{"formula": "TiN(111) surface with 1 ML of F at the lattice positions of the next N layer", "case": "tricarbonyl(2,3-dimethylbutadiene)ruthenium adsorbed, 0.93 nm² periodic slab model", "xc": "rev-vdW-DF2//r2SCAN+rVV10", "remark": "not checked against measurements", "E_ads of the molecule (negative = bound) [eV]": -0.46}